Calculated properties

Sc6CuAuAl4 (space group I4/mmm) was studied in HSE12s, where its bulk modulus B_0 equals 87 GPa.